Crystal & Symmetry & Case & Method & Remark & Surface energy [J/m2] \\
\hline
hexagonal Ag₅Al (101̄0) surface & P6̄2m, #189 & 12.8 Å thick film & hybrid DFT (HSE06) & doubtful: it includes the strain energy of another functional's geometry & 0.9 \\
trigonal Rb₂LiCrBr₆ (101̄0) surface & P3̄m1, #164 & 18.9 Å thick film & PET-OMat-S+D3(BJ) (machine-learned potential) & - & 0.2 \\
HfTi2O & Cmmm & (100) surface, 4.6 Å film & DFT-PBEsol & - & 2.0 \\
tetragonal LaGaAl₃ (100) surface & I4mm, #107 & 6.4 Å thick film & hybrid DFT (HSE06) & doubtful: it includes the strain energy of another functional's geometry & 1.0 \\
anticotunnite lithia (010) surface & - & 6.2 Å thick film & hybrid DFT (HSE06) & - & 0.8 \\
monoclinic BaInGa₂Ge (100) surface & C2, #5 & 4.8 Å thick film & HISS+SOC & doubtful: it includes the strain energy of another functional's geometry & 0.6 \\
BaGeAs & P-6m2 & (11-20) surface, 9.2 Å film & hybrid DFT (HSE06) & doubtful: it includes the strain energy of another functional's geometry & 0.3 \\
tetragonal Rh₈Cu (110) surface & I4/mmm, #139 & 22.6 Å thick film & BEEF-vdW & doubtful: it includes the strain energy of another functional's geometry & 2.2 \\
rhombohedral PdNi₃ (101̄0) surface & R3̄m, #166 & 3.7 Å thick film & SOGGA & doubtful: it includes the strain energy of another functional's geometry & 2.4 \\
monoclinic RbCrI₃ (100) surface & C2/m, #12 & 6.8 Å thick film & r2SCAN+rVV10 & doubtful: it includes the strain energy of another functional's geometry & 0.2 \\
CuZnAs & F-43m & (110) surface, 6.1 Å film & r2SCAN+rVV10 & - & 1.1 \\
tetragonal LaSc₅Zn₄ (110) surface & P4/mmm, #123 & 7.0 Å thick film & hybrid DFT (HSE06) & doubtful: it includes the strain energy of another functional's geometry & 1.3 \\